Computed values

## Al3GaZn2O8 (No. 8), keeping the Zn2InAl3O8 lattice
PBEsol results
computed band gap: 2.06 eV

## Pd2HfCd (No. 225)
SCAN results
volume: 17.0 Å³/atom

## SnV2S5Te (P3m1)
vdW-DF2 results
net magnetic moment: 0.22 μB/atom

## RhBa3C3N3 (No. 176), external pressure of 4 GPa
r2SCAN results
change in volume: -6.369 %

## Ta3B2 (No. 127), +0.5% strain applied along the [100] axis
PBEsol results
density of states within about 0.2 eV of the Fermi level: 0.266 states/eV per atom
energy relative to the unstrained cell: 0.404 meV/atom
uniaxial stress, positive in tension: 2.459 GPa

## C8H8I4 (No. 14), ε = +3% along [010], all other strain components zero
DSH results
computed smallest direct gap: 4.723 eV

## RuNi3Ge2Si2 (Amm2), -1% uniaxial strain along [010]
PBEsol results
density of states within about 0.2 eV of the Fermi level: 0.212 states/eV per atom
energy relative to the unstrained cell: 0.317 meV/atom
uniaxial stress, positive in tension: -0.517 GPa

## CoPdAuAgSn4 (Cm)
PBEsol results
formation energy: -0.22 eV/atom

## Fr2ZnCdAs2 (P-6m2), +0.5% biaxial strain in the (0001) plane
PET-MAD-S 1.6 (machine-learned potential) results
volume: 34.6 Å³/atom

## Co2YSi2 (No. 139), external pressure of 20 GPa
PET-MAD-S 1.6 (machine-learned potential) results
volume: 12.9 Å³/atom

## keatite (SiO2)
DD-PBE0 results
computed band gap: 10.15 eV
experiment: SiO2 (amorphous): band gap 8.9 eV (approximate)

## C11H17NSe3 (No. 1)
LDA results
computed band gap: 2.36 eV

## PdZrSi (No. 186)
MS0 results
formation energy: -0.88 eV/atom

## Al7Cu2Pt5 (No. 65)
BEEF-vdW results
remark: doubtful: it includes the strain energy of another functional's geometry
formation energy: -0.72 eV/atom

## In2Pd2AgNi (No. 156)
SCAN+rVV10 results
remark: doubtful: it includes the strain energy of another functional's geometry
formation energy: -0.30 eV/atom

## Al4Pd5Y (No. 123), -0.75% strain applied along the [100] axis
HSE06 results
volume: 15.5 Å³/atom